Simulation summary

Q: What does HSE06 give for the (1 0 1) surface of LaGa<sub>6</sub> intermetallic in P4/nbm (9.4 Å thick film)?
A: The calculated band gap is 0.00 eV.

Task: estimate the PBEsol+U result for substitutional zirconium on the americium site in RbAmCO5 in P63/mmc (16.7% Zr doping) (remark: doubtful).
Answer: density of states within about 0.4 eV of the Fermi level 0.070 states/eV per atom and spin polarisation near the Fermi level 95.79 %